{"formula": "Hf6TiN7", "sg": "I4/mmm", "xc": "MS0", "density of states within about 0.4 eV of the Fermi level [states/eV per atom]": 0.324}
{"formula": "Y2CuAl3", "sg": "P3m1", "xc": "PBEsol", "density of states within about 0.4 eV of the Fermi level [states/eV per atom]": 0.525}
{"formula": "Y3Sb2Se", "sg": "P-3m1", "case": "I substitutional on Se, 1 of 4 replaced", "xc": "r2SCAN+SOC", "density of states within about 0.4 eV of the Fermi level [states/eV per atom]": 0.352}
{"formula": "Mn5Si3-type pentatitanium trisilicide", "case": "Ag substitutional on Si, 1 of 12 replaced", "xc": "TM", "density of states within about 0.4 eV of the Fermi level [states/eV per atom]": 0.759}